Simulation summary

| Compound | Space group | Method | ⟨V_Bader⟩(Pd) [Å^3] | ⟨V_Bader⟩(Pt) [Å^3] | ⟨V_Bader⟩(Sb) [Å^3] |
|---|---|---|---|---|---|
| Pd3Pt2Sb2 | C2/m | r2SCAN | 17.0 | 18.9 | 17.5 |